Calculations on BaSrCu3CmO7 (Pmm2) with r²SCAN+U yield a net moment of 0.00 μB per formula unit.